First-principles data

Within HSE06 on r²SCAN geometries, an In atom (neighbours O at 2.05, 2.09, 2.16 and 2.21 Å; nearest metal Ga at 3.13 Å; 2.09 Å from the defect) at an O vacancy (charge +1; the missing O was bonded to 1 In, 1 Ga and 1 Zn; nearest metals Ga at 1.9 Å, In at 2.1 Å, Zn at 2.7 Å, Zn at 2.8 Å and Zn at 3.4 Å) in low-density amorphous structure of InGaZnO$_4$ at 5.53 grams per cubic centimetre (remark: a learned potential made the glass; it may ionize in a larger cell; this form is never the stable one in HSE06) is found to have a net s spin on the atom (in its PAW sphere) of 0.037 electrons, a net p spin on the atom (in its PAW sphere) of 0.023 electrons and a net d spin on the atom (in its PAW sphere) of 0.009 electrons.